Simulation summary

We ran DFT-HSE06 on CrSr2O2Cl2 in I4/mmm (remark: not the ground state) and found that its mean atomic volume is 18.4 Å3/atom.